First-principles data

[MS2] tetragonal MgZnO2 (P-4m2), -0.5% biaxial strain parallel to (001): theoretical energy band gap = 1.94 eV; vs observed: Mg0.5Zn0.5O (alloy): band gap = 4.5 eV (film, metastable solid solution)
[HSE06@PBE] orthorhombic WMo3Te8 (Pmm2), (010)-plane biaxial strain: +1.6%, cell clamped out of plane: theoretical energy band gap = 1.09 eV
[PBE] CsYO2 (P4mm) (remark: doubtful: it relaxed to a cell whose proportions differ from the given one's by over 8%): theoretical energy band gap = 0.10 eV
[PBEsol] rhombohedral GdAs2AlO6 (R3), pressure: 7.5 GPa: theoretical energy band gap = 2.90 eV
[HSE06@PBE] tetragonal SnCdO2 (P4mm): theoretical energy band gap = 1.12 eV
[PBE] tetragonal Al2O2Te (I4/mmm): theoretical energy band gap = 0.00 eV
[optB88-vdW] rhombohedral InBPSb (R3m): theoretical energy band gap = 0.55 eV
[PBEsol] BaFeCoAs2 (I-4m2), +2% biaxial strain in the (001) plane: theoretical energy band gap = 0.00 eV